Calculated properties

compound & space group & system & functional & remark & result \\
\hline
clean RuAl(110) & - & Cl atom (in Cl2MoO2; bonded to Mo) of reacted MoO2Cl2 (split into Cl2MoO (on Al and Ru) and O (on Al and Ru)), areal coverage of 1.00 per square nanometer & r2SCAN on r2SCAN+rVV10 geometries & other products may be lower & Cl Bader charge (ground state) -0.53 e; Bader charge on Cl in the core-hole state, including the charge of the hole 0.03 e; adsorbate Bader electron gain in the core-hole state (overstates charge transfer) 0.76 \\
(2×1)-reconstructed Si(100) surface with each dimer atom capped by one F & - & Cl atom (in AlCl2; bonded to Al; Cl-Al 2.07 Å) of reacted AlCl3 (split into AlCl2F (with F from the slab, on F) and Cl (on Si)), areal coverage of 0.85 per square nanometer & r2SCAN on r2SCAN+rVV10 geometries & other products may be lower & Cl Bader charge (ground state) -0.78 e; Bader charge on Cl in the core-hole state, including the charge of the hole 0.06 e; adsorbate Bader electron gain in the core-hole state (overstates charge transfer) 0.15 \\
amorphous InGaZnO$_{4}$ with 6.9 OH groups/nm² & - & Cl atom (in Cl2HOZr; bonded to Zr; accepting an H bond from O; one of 2 alike) of the adsorbed product of the step O-ZrCl3* + H2O → O-ZrCl2(OH)* + HCl (earlier: ZrCl4 binds at O-H and loses Cl as HCl), areal coverage of 0.86 per square nanometer & r2SCAN on r2SCAN+rVV10 geometries & one small patch, and a learned potential made the glass; the surface is metastable, as it has a lower form; the product may have lower forms & Cl Bader charge (ground state) -0.70 e; Bader charge on Cl in the core-hole state, including the charge of the hole 0.04 e; adsorbate Bader electron gain in the core-hole state (overstates charge transfer) 0.20; range of initial-state Cl 2p3/2 core-level shifts among like atoms (max − min) 0.09 eV \\
clean GaAs(110) & - & Cl atom (in ClH2Si; bonded to Si) of reacted SiH2Cl2 (split into ClH2Si (on As) and Cl (on Ga)), areal coverage of 0.74 per square nanometer & r2SCAN on r2SCAN+rVV10 geometries & other products may be lower & Cl Bader charge (ground state) -0.75 e; Bader charge on Cl in the core-hole state, including the charge of the hole -0.03 e; adsorbate Bader electron gain in the core-hole state (overstates charge transfer) 0.45 \\
bare monoclinic-phase HfO$_{2}$ ($\bar{1}$11) substrate & - & Cl atom (bonded to Si; Cl-Si 2.11 Å) of intact adsorbed SiCl4, areal coverage of 0.76 per square nanometer & r2SCAN on r2SCAN+rVV10 geometries & at best metastable, as a reacted form is lower & Cl Bader charge (ground state) -0.74 e; Bader charge on Cl in the core-hole state, including the charge of the hole 0.01 e; adsorbate Bader electron gain in the core-hole state (overstates charge transfer) 0.14 \\
bare (111)-oriented iridium surface & - & Cl atom (in Cl3Ge; bonded to Ge) of reacted GeCl4 (split into Cl3Ge (on Ir) and Cl (on Ir)), areal coverage of 0.98 per square nanometer & r2SCAN on r2SCAN+rVV10 geometries & other products may be lower; a charge-transfer final state, so the main line may lie higher & Bader charge on Cl in the core-hole state, including the charge of the hole 0.06 e; adsorbate Bader electron gain in the core-hole state (overstates charge transfer) 0.74 \\
α-cristobalite SiO2(101) with 4.9 single silanols per nm² & - & Cl atom (in ClH3MoO3; bonded to Mo) of the adsorbed product of the step O-MoCl2(OH)2* + H2O → O-MoCl(OH)3* + HCl (earlier: MoCl5 binds at O-H and loses Cl as HCl, then H2O replaces the grafted group's Cl with OH, releasing HCl (twice)), coverage 0.61 per nm² & r2SCAN on r2SCAN+rVV10 geometries & the product may have lower forms & Cl Bader charge (ground state) -0.60 e; Bader charge on Cl in the core-hole state, including the charge of the hole 0.08 e; adsorbate Bader electron gain in the core-hole state (overstates charge transfer) 0.21 \\
Ru(0001)-(2×2) with 0.25 ML of O in hcp sites & - & Cl atom (in Cl3Ti; bonded to Ti, and to Ru of the surface; one of 2 alike) of reacted TiCl4 (split into Cl3Ti (on O and Ru) and Cl (on Ru)), areal coverage of 0.99 per square nanometer & r2SCAN on r2SCAN+rVV10 geometries & other products may be lower & Cl Bader charge (ground state) -0.55 e; Bader charge on Cl in the core-hole state, including the charge of the hole -0.01 e; adsorbate Bader electron gain in the core-hole state (overstates charge transfer) 0.58 \\
amorphous Si$_{3}$N$_{4}$ with NH$_{2}$ and NH surface densities of 4.3 and 4.3 nm⁻², respectively & - & Cl atom (in Cl3Hf; bonded to Hf; one of 3 alike) of the adsorbed product of the step N-H* + HfCl4 → N-HfCl3* + HCl, areal coverage of 0.86 per square nanometer & r2SCAN on r2SCAN+rVV10 geometries & one small patch, and a learned potential made the glass; the surface is metastable, as it has a lower form; the product may have lower forms & Cl Bader charge (ground state) -0.69 e; Bader charge on Cl in the core-hole state, including the charge of the hole 0.05 e; adsorbate Bader electron gain in the core-hole state (overstates charge transfer) 0.18; range of initial-state Cl 2p3/2 core-level shifts among like atoms (max − min) 0.56 eV \\
bare NiSi(010), in the setting Pnma, whose b is the shortest axis & - & Cl atom (in Cl2Ge; bonded to Ge, and to Si of the surface) of reacted GeCl4 (split into Cl3Ge (on Ni and Si) and Cl (on Si)), coverage 0.89 per nm² & r2SCAN on r2SCAN+rVV10 geometries & the thin slab distorts; the surface is metastable, as it has a lower form; other products may be lower & Cl Bader charge (ground state) -0.68 e; Bader charge on Cl in the core-hole state, including the charge of the hole -0.08 e; adsorbate Bader electron gain in the core-hole state (overstates charge transfer) 0.56 \\
bare, unpassivated (001) surface of the C54 polymorph of TiSi$_{2}$ & - & Cl atom (in C2H6AlCl; bonded to Al, and to Ti of the surface) of reacted AlMe2Cl (inserted into a surface bond), areal coverage of 0.64 per square nanometer & r2SCAN on r2SCAN+rVV10 geometries & the thin slab distorts; the surface is metastable, as it has a lower form; other products may be lower & Cl Bader charge (ground state) -0.78 e; Bader charge on Cl in the core-hole state, including the charge of the hole -0.09 e; adsorbate Bader electron gain in the core-hole state (overstates charge transfer) 0.42 \\
bare (110)-oriented molybdenum surface & - & Cl atom (bonded to Mo, and to 3 Mo of the surface; one of 2 alike) of intact adsorbed MoCl5, areal coverage of 0.89 per square nanometer & r2SCAN on r2SCAN+rVV10 geometries & may be in another magnetic state; at best metastable, as a reacted form is lower & Cl Bader charge (ground state) -0.62 e; Bader charge on Cl in the core-hole state, including the charge of the hole -0.10 e; adsorbate Bader electron gain in the core-hole state (overstates charge transfer) 0.62 \\
bare Co(0001) & - & Cl atom (in Cl4Mo; bonded to Mo, and to 2 Co of the surface) of reacted MoCl5 (split into Cl4Mo (on Co) and Cl (on Co)), coverage 1.19 per nm² & r2SCAN on r2SCAN+rVV10 geometries & other products may be lower & Cl Bader charge (ground state) -0.56 e; Bader charge on Cl in the core-hole state, including the charge of the hole -0.04 e; adsorbate Bader electron gain in the core-hole state (overstates charge transfer) 0.69 \\
clean GaN(10$\bar{1}$0) & - & Cl atom (in C2H6ClSi; bonded to Si, and to Ga of the surface) of reacted SiMe3Cl (split into C2H6ClSi (on Ga and N) and CH3 (on Ga)), areal coverage of 1.01 per square nanometer & r2SCAN on r2SCAN+rVV10 geometries & other products may be lower & Cl Bader charge (ground state) -0.72 e; Bader charge on Cl in the core-hole state, including the charge of the hole -0.01 e; adsorbate Bader electron gain in the core-hole state (overstates charge transfer) 0.21 \\
Mo$_{3}$Al & Pm$\bar{3}$n & Cl at a vacancy trap on the Mo sublattice, Cl coordinated by 3 Al and 6 Mo & r2SCAN & - & Bader charge on Cl -0.98 e; chlorine atomic volume V from Bader partitioning 16.1 Å3 \\
uncovered (111) face of In$_{2}$O$_{3}$ in its bixbyite form & - & Cl atom (bonded to 3 In of the surface) of reacted MoO2Cl2 (split into ClMoO2 (on In and O) and Cl (on In)), areal coverage of 0.56 per square nanometer & r2SCAN on r2SCAN+rVV10 geometries & other products may be lower & Cl Bader charge (ground state) -0.63 e; Bader charge on Cl in the core-hole state, including the charge of the hole 0.04 e; adsorbate Bader electron gain in the core-hole state (overstates charge transfer) 0.30 \\